Q: What does GGA-PBEsol give for HgCu2SbSe2S2 (space group Fmm2) (1 + 1 superlattice) (remark: doubtful: the average over energy may be far from the value at the Fermi level itself, and can even change the other way)?
A: The mean density of states in a window of roughly ±0.4 eV centred on E_F is 0.333 states/eV per atom.

Task: estimate the M11-L result for TaPtSe3Te (space group P3m1).
Answer: mean density of states in a window of roughly ±0.4 eV centred on E_F 0.368 states/eV per atom